First-principles data

RPBE on rescaled r2SCAN geometries predicts that cleavage through a sheet of Hf on Co sites in the (111) plane of CoSi2 (Fm-3m) (fluorite-type structure, 2.05 Hf per nm² or 1 per 4 primitive cells of the plane, neutral cell, cut between atomic planes 1.53 Å apart, with Si outermost on both sides) (remark: not checked against measurements) has an E$_{seg}$ per Hf atom (bulk → relaxed cleavage surface, negative values weaken cohesion) of -1.43 eV, a change in relaxed work of separation ΔW$_{sep}$/W$_{sep}$,0 relative to the pure crystal of -17.4 % and a relaxed W$_{sep}$ (total for the two surfaces) of 2.17 J/m².